{"formula": "Sr2Bi3", "sg": "Pnna", "case": "neutral vacancy on the Sr sublattice (V_Sr) (site 2 of 2), 40-atom simulation cell", "xc": "r2SCAN", "remark": "doubtful", "D(E) averaged from about 0.4 eV below to about 0.4 eV above E_F [states/eV per atom]": 0.333}
{"formula": "Ge3Sn3Si2", "sg": "Cm", "xc": "GFN1-xTB (tight binding)", "longitudinal wave velocity of the polycrystalline aggregate [km s⁻¹]": 4.574, "polycrystalline shear wave velocity [km s⁻¹]": 2.255, "Debye characteristic temperature from elastic data [K]": 253.2}
{"formula": "Cd3Al2GaBi3Te3", "sg": "Cm", "xc": "HISS", "average electron effective mass [m_0]": 0.03}
{"formula": "Ti8In", "sg": "I4/mmm", "case": "(001) surface, thickness t = 7.8 Å", "xc": "PBEsol", "work function Φ [eV]": 3.9}
{"formula": "SrPdSb", "sg": "P-6m2", "case": "(11-20) surface, 4.5 Å film", "xc": "r2SCAN", "D(E) averaged from about 0.2 eV below to about 0.2 eV above E_F [states/eV per atom]": 1.030}
{"formula": "CdZn2STe2", "sg": "Imm2", "case": "(100) surface, thickness t = 12.6 Å", "xc": "MGGAC", "theoretical VBM–CBM gap [eV]": 2.4}
{"formula": "TiMo3", "sg": "Fm-3m", "case": "(110) surface, 11.0 Å film", "xc": "PBEsol", "theoretical VBM–CBM gap [eV]": 0.0}
{"formula": "hexagonal perovskite BaNiO3", "case": "substitutional Br on the O site (Br_O), 2.78% Br doping", "xc": "PBEsol", "total spin moment m_s of the cell [μ_B]": 1, "max. atomic spin moment m_s [μ_B]": 0.307}